Computed values

crystal & symmetry & theory & volume [Å³/atom] \\
\hline
Sc3Tl2InTe6 & C2/m & LDA & 28.4 \\
orthorhombic ordered In$_{0.2}$Al$_{0.8}$Sb$_{0.2}$As$_{0.8}$ & Imm2, no. 44 & r2SCAN & 25.2 \\